Calculated properties

According to DFT (LDA), cubic Ba1 Nb2 O6 Sr1 in Fm-3m (remark: doubtful: the cell and its end members may not have kept one structure) has an energy of mixing from BaNbO3 and SrNbO3 in the Pm-3m structure of 2.766 meV/atom.